Within r2SCAN meta-GGA, rhombohedral AlBiO$_3$ (R3c) (remark: with spin-orbit coupling) is found to have an energy above competing phases of 61 meV/atom. trigonal Bi$_2$Au$_6$Ca (P3m1) was studied in r2SCAN meta-GGA (remark: with spin-orbit coupling), where its energy above competing phases equals 44 meV/atom.